Simulation summary

compound  symmetry  system  theory  remark  CBM effective mass [m0]  measured
tetragonal Ti2PbSrO6  P4/mmm  -  DFT-r2SCAN  doubtful  0.67  -
orthorhombic SnNa2O3  Cmcm  -  DFT-PBEsol  -  0.39  -
α-quartz SiO2  -  +3.6% biaxial strain in the (0001) plane, other dimensions held  r2SCAN+D4  -  0.51  SiO2 (amorphous): electron mass 0.5 m_e (film, tunnelling effective mass, thermally grown thin oxide, Fowler-Nordheim tunnelling)
monoclinic Cu3BrI2  Cc  -  DFT-PBE  -  0.15  -
monoclinic HfO2  P21/c  -  DFT-PBEsol  -  1.26  -
Hf2ZrSiO8  I-4m2  -  DFT-PBEsol  -  0.58  -
MoW2S6  -  two-dimensional crystal  GFN1-xTB (tight binding)  -  0.48  -
KLaTi2O6  Amm2  -  RPBE  -  0.96  -
bronze-phase TiO2  -  +1.6% biaxial strain in the (001) plane  AM05  -  2.37  unstrained TiO2 (anatase, I41/amd): electron mass 1 m_e (single crystal)
hexagonal Na3Sb  P63/mmc  -0.75% biaxial strain in the (0001) plane  DFT-r2SCAN  -  0.12  -
GaAl4BN6  Cm  at 6 GPa  PBE+D3  -  0.37  -
h-BN  P63/mmc  -3% uniaxial strain along [11-20], other dimensions held  GFN1-xTB (tight binding)  -  0.70  -
orthorhombic TaLuO4  Cmmm  -  DFT-PBEsol  doubtful  0.88  -
rhombohedral Al2LuScO6  R3  on the lattice of ScGaAl2O6  DFT-PBE  -  2.62  -
Cd2Sc2InGaO8  C2/m  -2% biaxial strain in the (010) plane  DFT-PBE  -  0.26  -
monoclinic AlInCu2O4  P2/m  -  DFT-PBEsol  -  0.55  -